DFT results

Within r²SCAN, BaGe (barium monogermanide) [No. 194] (started as wurtzite) is found to have an electronic DOS in a window of about ±0.2 eV centered on the Fermi energy of 2.705 states/eV per atom and a ΔE relative to Cmcm of 888.6 meV atom⁻¹. NdPt3 [Pm-3m] was studied in PBEsol, where its electronic DOS in a window of about ±0.2 eV centered on the Fermi energy equals 2.073 states/eV per atom, its avg. Fermi velocity vF equals 1.235 10⁵ m/s, its DOS spin polarization near EF equals 75.73 % and its maximum site-projected spin moment equals 2.693 μ_B. Ga2NP [No. 160] was studied in r²SCAN, where its electronic DOS in a window of about ±0.2 eV centered on the Fermi energy equals 0.059 states/eV per atom. Within RPBE, BaMgBiCl [No. 129] (at 0.5 GPa) is found to have an electronic DOS in a window of about ±0.2 eV centered on the Fermi energy of 0.234 states/eV per atom. GeMo3C3Sn [No. 156] was studied in r²SCAN, where its electronic DOS in a window of about ±0.2 eV centered on the Fermi energy equals 0.416 states/eV per atom. Within LDA, WCu [No. 65] (on the lattice of WAg) is found to have an electronic DOS in a window of about ±0.2 eV centered on the Fermi energy of 0.713 states/eV per atom and an avg. Fermi velocity vF of 5.213 10⁵ m/s. Ti2NiSi6 [No. 139] was studied in PBEsol, where its electronic DOS in a window of about ±0.2 eV centered on the Fermi energy equals 0.467 states/eV per atom. CoPdTe4 [No. 10] (-2.4% biaxial strain in the (001) plane, other dimensions held) was studied in LDA, where its electronic DOS in a window of about ±0.2 eV centered on the Fermi energy equals 0.395 states/eV per atom and its mean in-plane stress σ∥ (positive = tensile) equals -4.376 GPa.